Compound & System & Theory & Remark & Result \\
\hline
a-SiO$_{2}$ functionalized with OH at 4.1 groups/nm² & Cl atom (in ClHHfO; bonded to Hf; accepting an H bond from O) of the adsorbed product of the step (O)2HfCl2* + H2O → (O)2HfCl(OH)* + HCl (earlier: HfCl4 binds at O-H and loses Cl as HCl, then the grafted group loses Cl as HCl to another O-H), adsorbate coverage of 0.69 per nm² & PBEsol ΔSCF on r²SCAN+rVV10 geometries & not checked against measurements; one small patch, and a learned potential made the glass; the surface is metastable, as it has a lower form; the product may have lower forms & E$_{B}$(Cl 2p3/2) − E$_{B}$(Cl 2p3/2, Cl bonded to Hf in HfCl$_{4}$ gas) -1.07 eV \\
bare Ir(111) & Cl atom (bonded to Al, and to Ir of the surface) of intact adsorbed AlMeCl2, coverage 0.98 per nm² & r²SCAN ΔSCF on r²SCAN+rVV10 geometries & not checked against measurements & core-level Cl 2p3/2 binding-energy shift (relative to Cl bonded to Al in gaseous AlMeCl2, after adding the adsorbate-free surface's work function) -1.82 eV; initial-state part of the Cl 2p3/2 shift (relative to Cl bonded to Al in gaseous AlMeCl2, after adding the adsorbate-free surface's work function) 1.22 eV; final-state (screening) part of the Cl 2p3/2 shift (relative to Cl bonded to Al in gaseous AlMeCl2, after adding the adsorbate-free surface's work function) -3.04 eV \\
Ru(0001) slab with an ordered (2×2) overlayer of O adatoms in threefold hcp positions (¼ monolayer) & Cl atom (in Cl2Ge; bonded to Ge, and to Ru of the surface) of reacted GeCl4 (split into Cl2Ge (on O and Ru) and 2 × Cl (on Ru)), adsorbate coverage of 0.99 per nm² & RPBE ΔSCF on r²SCAN+rVV10 geometries & not checked against measurements; other products may be lower & ΔBE(Cl 2p3/2) vs. Cl bonded to Ge in GeCl$_{4}$(g) (adsorbate-free surface work function Φ added) -3.16 eV \\